First-principles data

amorphous HfO2 with 6.7 OH per nm², reaction CH3S* + H* → MeSH at a full inhibitor layer of methanethiol (bound by MeSH + OH* → CH3S* + H2O; 3.3 per nm²), 1.19 nm² cell / transition-state theory on HSE06-D3(BJ)//r2SCAN+rVV10 (remark: r2SCAN+rVV10 missed its lab check on layers' densities and losses; an unconfirmed saddle; one patch of a glass that a learned potential made; with estimated vibrations) / Arrhenius activation energy in the forward direction at 250 °C: 0.92 eV / log10[k₊ (s⁻¹)] for the forward reaction at 250 °C: 4.6 / base-10 logarithm of the reverse rate coefficient in s⁻¹ at 250 °C: 12.3
gas-phase dissociative ionization e⁻ + SiF3(OMe) → SiF2(OMe)⁺ + F + 2 e⁻ / CCSD(T)//ωB97X-D3(BJ) (remark: not checked against measurements) / thermodynamic threshold energy at 0 K: 14.93 eV
Al/Ni-terminated NiAl(110) with one outermost Al atom replaced by As / rev-vdW-DF2 (remark: this method missed its lab check on pure metals) / substitution energy of As for Al (As referenced to gas-phase AsH3 minus 3/2 H2, Al to solid Al): -0.57 eV / segregation energy ΔE_seg referenced to a like site 4.2 Å beneath the surface (negative values favour this site): -1.45 eV
clean C54-TiSi2(001) surface, MoO2Cl2 adsorbed on a full inhibitor layer of butanethiol (bound by BuSH → C4H9S* + H*; 5.1 per nm²), less one molecule per cell,, 1.57 nm² slab cell, gas phase at 10 Pa / transition-state theory on rev-vdW-DF2//r2SCAN+rVV10 (remark: not checked against measurements; the slab has a lower form; with estimated vibrations) / log10(θ) at adsorption-desorption equilibrium for the intact molecule, 400 °C, reactions ignored: -1.6
HfCp2Cl2 adsorbed on TiN(111), with a full layer of O in the places of the next N, coverage 1.08 per nm², intact / r2SCAN+rVV10 (remark: an idealized termination; a bond of the surface opens) / min. d(Cl–Ti), adsorbate Cl to surface Ti: 2.38 Å / largest Hf-Cl bond length change upon adsorption: 0.183 Å / largest Hf-C bond length change upon adsorption: -0.039 Å / largest C-C bond length change, adsorbed minus free molecule: 0.014 Å
B2 ScPt in Pm-3m, r2SCAN structure / LAK + Boltzmann transport with a constant mean free path (remark: not checked against measurements; the lattice has imaginary phonons at 295 K in one or more functionals) / transverse orbital magnetoresistance Δρ/ρ at Bλ = 100 T nm (averaged over three axes): 0.85 % / transverse orbital magnetoresistance Δρ/ρ at Bλ = 1000 T nm (averaged over three axes): 17 % / relative resistivity change from orbital motion in a longitudinal magnetic field, averaged over three axes at Bℓ = 100 T nm: 0.40 % / relative resistivity change from orbital motion in a longitudinal magnetic field, averaged over three axes at Bℓ = 1000 T nm: 7.8 %
H interstitial in amorphous In-Ga-Zn-O (In:Ga:Zn = 4:1:1), in charge state -1, bonded as H–O(In)2 with O–In distances 2.14, 2.21 Å, next O 1.81 Å from H / DFT (r2SCAN) (remark: a learned potential made the glass; this method's wavenumbers just missed their lab check) / harmonic wavenumber of the O–H stretching mode: 3340 cm-1 / length of the O–H bond: 0.985 Å / Bader charge of H: 0.60 e
ferroelectric orthorhombic (Pca2_1) Hf0.5Zr0.5O2 with 1.56% uncompensated oxygen vacancies (per O site), single-domain (001) epitaxial film at -2% in-plane biaxial strain, single Hf16Zr16O63 SQS, 1 ∥ long axis, 3 ∥ polarization defined relative to the fluorite phase / r2SCAN+rVV10 (remark: not checked against measurements) / stiffness tensor element c11: 457 GPa / stiffness tensor element c22: 403 GPa / stiffness tensor element c33: 407 GPa / stiffness tensor element c23: 147 GPa / stiffness tensor element c13: 142 GPa / stiffness tensor element c12: 203 GPa
β-phase Ga2O3 (C2/m) at a doping level of 1.6×10²¹ cm⁻³ (S substituting for 2.78% of the O atoms), periodic array of neutral dopants, site beside 3 Ga (1 of them tetrahedral), at the undoped r2SCAN lattice, no spin-orbit coupling / TASK on r2SCAN geometries (remark: not checked against measurements) / ratio of doped to pristine conduction band velocity where EF would lie with one electron per dopant, corrected for the array's zone folding: 1 / spectral weight retained by the unfolded CB at the energy that one electron per dopant would fill it to: 96 % / S character of the conduction band at the Fermi level corresponding to one electron per dopant: 1.6 % / fraction of the conduction band on the replaced host atom prior to doping, at the filling level for one electron per dopant: 1.4 %
an isolated pair of neutral Se and In atoms, lowest electronic state found, head-on collision, by centre-of-mass energy / scalar-relativistic ωB97M-V (remark: not checked against measurements) / minimum approach distance at an energy of 1000 eV: 0.659 Å / minimum approach distance at an energy of 3000 eV: 0.4679 Å
bare Si(100) in the p(2×2) buckled-dimer reconstruction, Cl atom (bonded to Si of the surface; one of 3 alike) of reacted PCl3 (split into P (on Si) and 3 × Cl (on Si)), adsorbate coverage of 0.85 per nm² / PBEsol ΔSCF on r2SCAN+rVV10 geometries (remark: not checked against measurements; other products may be lower) / ΔEB(Cl 2p3/2) relative to P-bonded Cl in PCl3 gas: -2.42 eV
trigonal NbLiO3, Y at the Li position / DD-RSH-CAM / (+2/+1) level relative to the valence band maximum: 5.14 eV / (+2/+1) level's depth below the conduction band minimum: 1.15 eV
amorphous multicomponent oxide with In, Ga and Zn cations in a mole ratio of 5:1:6, Ga atom (bonded to 5 O; 3.78 Å from the defect) at an O vacancy (charge 0; the missing O was bonded to 3 In and 1 Zn; nearest metals In at 1.5 Å, Zn at 1.8 Å, In at 2.3 Å, In at 2.9 Å and Zn at 3.3 Å) / DFT (r2SCAN) (remark: such values missed their lab check; a learned potential made the glass) / C_Q (e²qQ/h) of ⁷¹Ga: -5.1 MHz / quadrupolar asymmetry: 0.87
Mg substituting for Al paired with an N vacancy at the 180° domain wall on (10-10) in wurtzite AlN, zigzag IDB*, defect charge +2 e, positions (0.333, 0.667, 0) and (-0.333, 0.333, 0) in fractions of the non-polar parent unit cell, 1 defect/93 Å² of domain wall, wall constrained to stay flat while moving / r2SCAN on r2SCAN+rVV10 geometries (remark: not checked against measurements; uncorrected for its images' field, which can attract the wall) / largest overall uphill energy for the domain wall to get past the defect, easier of the two directions: 3.687 eV / highest overall energy barrier for domain-wall motion past the defect in the harder direction: 4.000 eV
amorphous-phase In2O3, In atom (bonded to 5 O; 3.99 Å from the defect) at interstitial H (charge +1; as a hydroxyl; nearest metals In at 2.7 Å, In at 2.7 Å, In at 2.7 Å, In at 2.8 Å and In at 2.9 Å) / DFT (r2SCAN) (remark: such values missed their lab check, which had only other elements; a learned potential made the glass) / QCC C_Q for In-115: -74 MHz / quadrupolar asymmetry: 0.89
disordered RuO2 adlayer on Ru(0001) with surface OH coverage of 3.8 per nm² (model of native RuOx on Ru), reaction [C2H3O2]* + Ru(tmm)(CO)3 → [C2H3O2]Ru(tmm)(CO)2* + CO (Ru(tmm)(CO)3 = tricarbonyl(trimethylenemethane)ruthenium) at a full inhibitor layer of acetic acid (bound by AcOH + OH* → C2H3O2* + H2O; 3.8 per nm²), supercell area of 1.57 nm² / r2SCAN+rVV10 (remark: not checked against measurements; one patch of a glass that a learned potential made) / final-state energy with products adsorbed, relative to reactants at infinite separation: -0.53 eV / reaction energy from the separated reactants to the separated products: 0.83 eV
CH3C(CH)CH3* ⟶ CH3C(C)CH3* + H* at the Al-terminated (110) facet of γ-phase TiAl / harmonic transition-state theory on rev-vdW-DF2 (remark: this method missed its lab check on barriers) / log10(k1/s⁻¹), forward step, T = 200 °C: 10.8 / log10(k1/s⁻¹), forward step, T = 300 °C: 11.3 / log10(k1/s⁻¹), forward step, T = 400 °C: 11.7 / log10 of the reverse rate coefficient in s⁻¹ per surface site at 300 °C, for unit coverages of the reacting species: 5.8
bare W(110), reaction Ta(NtBu)(NMe2)3 → C10H26N4Ta* + H* (by C-H scission; Ta(NtBu)(NMe2)3 = (tert-butylimido)tris(dimethylamido)tantalum) at a full inhibitor layer of butanethiol (bound by BuSH → C4H9* + S* + ½ H2; 2.7 per nm²), 1.48 nm² cell / rev-vdW-DF2//r2SCAN+rVV10 (remark: not checked against measurements) / saddle-point energy relative to the isolated reactants: 0.55 eV / activation barrier from the adsorbed state: 1.37 eV / inhibitor-induced shift in transition-state energy (inhibited minus uninhibited surface, each at its best site): 3.93 eV / final-state energy with products adsorbed, relative to reactants at infinite separation: 0.15 eV
polar orthorhombic HfO2 (Pca21) with clustered Ce dopants on 12.5% of the cation sites, fully relaxed Hf28Ce4O64 supercell, single-domain, x_1 along the long axis and x_3 along P, with P referenced to fluorite / hybrid DFT (HSE06) (remark: not checked against measurements) / piezoelectric coefficient e33: -1.42 C/m2 / piezoelectric coefficient e31: -1.86 C/m2 / piezoelectric coefficient e32: -1.44 C/m2 / piezoelectric coefficient e15: -0.27 C/m2 / piezoelectric coefficient e24: 0.52 C/m2
Mo in Im-3m, No. 229, randomly distributed C interstitials, defect-to-lattice-site ratio 12.0:100 / r2SCAN on PBEsol geometries / DOS at EF: 0.64 states/(eV atom)
GaAs, vacancy–H complex (Va_As–H_i), charge +1, spin 1/2, about Cs symmetry, nucleus: Ga with 1 H at 1.60 Å and 3 As at 2.45 to 2.46 Å, 3.94 Å from the atom with the most spin / DD-PBE0 on HSE06 geometries (remark: this charge is never the stable one; the isotropic part lacks core polarization) / Fermi contact term for ⁶⁹Ga: 400 MHz / Ga-69 dipolar hyperfine constant A_dip (A∥ = A_iso + 2A_dip): 11.6 MHz
short-circuited Pt/PbTiO3/Pt heterostructure (tetragonal P4mm film, all layers (001)-oriented), 16 cation planes thick, ending in TiO2 below and PbO above, fcc Pt strained to fit the film, abrupt single-domain model, at the top electrode / TASK on r2SCAN+rVV10 geometries (remark: the same calculation in r2SCAN+rVV10 missed its lab check; a band edge is near the Fermi level in r2SCAN+rVV10, so carriers may spill into the film; includes any change in the interface's bonding) / change in electron Schottky barrier height on polarization reversal (P away from minus toward the electrode): 0.32 eV
AlSc in Pm-3m, No. 221, vacant Al site / RPBE (remark: the same calculation in r2SCAN missed its lab check on diffusion in compounds) / migration barrier: 1.76 eV / activation energy for diffusion (formation + migration), stoichiometric crystal at 300 °C: 2.55 eV
[ZrCl2(H2O)6]²⁺(aq) + Cl⁻(aq) ⇌ [ZrCl3(H2O)4]⁺(aq) + 2 H2O / ωB97M-V/SMD//B3LYP-D4 with 12 explicit outer waters plus a DLPNO-CCSD(T) correction found without them (remark: the same calculation in ωB97M-V/SMD missed its lab check; the method's mean absolute error on like measurements is 2.3 log units) / log10 of the stability constant at 25 °C: 1.0
corundum (Al2O3), Si–vacancy complex (Si_Al–Va_O), charge -2, spin 1/2, about C1 symmetry, nucleus: Al with 5 O at 1.88 to 2.06 Å, 2.29 Å from the atom with the most spin / PBEsol on HSE06 geometries / ²⁷Al nuclear quadrupole coupling constant (NQCC): -17.2 MHz / N↑ − N↓ in the atom's Voronoi cell: 0.039 electrons
amorphous multicomponent oxide with In, Ga and Zn cations in a mole ratio of 2:1:1, O atom (neighbours Ga at 1.87 Å (which has 5 O), In at 2.09 Å (4 O), In at 2.19 Å (5 O); 1.52 Å from the defect) at an O vacancy (charge +2; the missing O was bonded to 2 In, 1 Ga and 1 Zn; nearest metals In at 2.1 Å, Zn at 2.4 Å, Ga at 2.4 Å, In at 2.7 Å and In at 3.5 Å), convolved with a 1 eV broadening function, energies calibrated on the observed peak of ZnO / r2SCAN with half a core hole (remark: such values missed their lab check; a learned potential made the glass; the structure isn't a minimum in HSE06) / energy position of peak 5 of 5 in the O K-edge X-ray absorption near-edge structure: 547.4 eV
gaseous Te(vinyl)Cl⁻, doublet, anion of: chloro(vinyl)tellurium / ωB97X-D3(BJ) / zero-point energy: 1.147 eV / lowest harmonic vibrational frequency: 49 cm-1 / highest vibrational frequency in the harmonic approximation: 3208 cm-1
monoclinic Ga2O3, Zr at the Ga position, ground-state structure at each charge state q / DD-r2SCAN (remark: not checked against measurements) / min eig(Pij), elastic dipole tensor, q = +1, EF − E_VBM = 0 (positive for expansion): 9.4 eV / middle of the three eigenvalues of the elastic dipole P, charge state q = +1, Fermi level pinned at the VBM, P > 0 for expansion: 10.9 eV / largest principal value of the elastic dipole tensor in charge state +1 with the Fermi level at the VBM (positive for lattice expansion): 11.8 eV
cyclo[C(CH2CH3)(SiI)CHCHCHCH]* -> cyclo[C(CH2CH3)(Si)CHCHCHCH]* + I* on Si-terminated NiSi2(111) / rev-vdW-DF2 / transition-state Si–I bond length for the bond being broken: 3.06 Å / ν_imag of the transition state (magnitude, slab frozen): 49 cm-1 / net atomic Bader charges summed over the adsorbate in the transition state: -1.11 e / ΔE_ZPE‡ for the forward reaction: -0.01 eV
H-terminated Si(001)-(2×1) with one subsurface P atom directly below the reaction site, reaction BH3(g) + H* → BH2* + H2(g) (exchange with a surface group; the two bonds swap partners) at a surface Si atom, surface supercell of 2.36 nm² / r2SCAN+rVV10 (remark: not checked against measurements; a higher saddle may lie on the way; a state may be no true minimum; the saddle covers only a later part of the step) / barrier for the back reaction of the adsorbed products: 0.15 eV
aqueous cleavage of the Si-O bond of Si(OSi(OH)3)2(OH)-OSi(OH)3 (a cluster model of SiO2) by F⁻, with 3 extra explicit water molecules and 1 M etchant, via an associative route / ωB97M-V/SMD//B3LYP-D4 (remark: this method missed its lab check) / ΔGRC relative to isolated reactants (T = 25 °C): -5.6 kJ mol⁻¹ / free energy of the Si–F bond-forming transition state TS1 relative to the isolated reactants at 25 °C: 30.2 kJ mol⁻¹ / Gibbs free energy change for forming the intermediate adduct from the separated reactants at 25 °C: 21.4 kJ mol⁻¹ / free energy of the second transition state (Si–O bond breaking) relative to the isolated reactants at 25 °C: 52.0 kJ mol⁻¹ / ΔG of the product complex vs. separated reactants (25 °C): 20.2 kJ mol⁻¹
CClI2⁻ formation by electron attachment to gas-phase CFClI2 with loss of a neutral fluorine atom / PBE0-D3(BJ)//ωB97X-D3(BJ) (remark: not checked against measurements) / thermodynamic threshold energy at 0 K: 1.98 eV